Within DFT-PBE, Cd2MgWO6 (cadmium magnesium tungsten oxide) [I4/m, no. 87] is found to have a lowest q = 0 optical phonon frequency ν_opt (minus sign if imaginary) of -166.7 cm^-1, an average ε_∞ of 5.856 and an orientationally averaged refractive index in the long-wavelength limit of 2.420. Within DFT-PBEsol, Cs2GeI6 [Fm-3m, no. 225] (-1.2% uniaxial strain along [110]) is found to have a lowest q = 0 optical phonon frequency ν_opt (minus sign if imaginary) of 13.73 cm^-1.